r2SCAN+rVV10 predicts that Ni4AgPdSn8 (C2/m) (-3% biaxial strain in the (001) plane) has a mean atomic volume of 18.6 Å³ per atom.